First-principles data

| compound | symmetry | system | method | result | experimental value |
|---|---|---|---|---|---|
| CuRe2Nb3Ti2 | R-3m | - | r2SCAN | modulus of rigidity (G) 72.1 GPa; Young modulus 193 GPa | - |
| TaMnCo2Sb2 | I-42d | - | PBE | density ρ 9.53 g/cm³; ΔE vs. competing phases 0 meV atom⁻¹; cohesive energy Ec 4.79 eV per atom; N(EF) 0.41 per eV per atom | - |
| Pt2Al | C2/m | - | PBE | density ρ 15.32 g/cm³; ΔE vs. competing phases 51 meV atom⁻¹; cohesive energy Ec 5.64 eV per atom; N(EF) 0.35 per eV per atom | - |
| PbSrK2 | P6_3/mmc | - | r2SCAN+rVV10 | mean atomic volume 44.2 Å3/atom | - |
| stannous chloride | Pmn2_1 | - | HSE06 | calculated smallest direct gap 3.98 eV | SnCl2 (Pnma): band gap = 3.9 eV |
| zinc molybdate | I-4 | - | HSE06 | calculated smallest direct gap 6.04 eV | ZnMoO4 (wolframite, P2/c): band gap = 3.22 eV |
| SrLuF5 | C2/c | - | PBE | density ρ 6.15 g/cm³; ΔE vs. competing phases 5 meV atom⁻¹; cohesive energy Ec 5.64 eV per atom | - |
| CsPa(BO3)2 | I41/amd | no spin | r2SCAN | density ρ 4.45 g/cm³; cohesive energy Ec 6.58 eV per atom | - |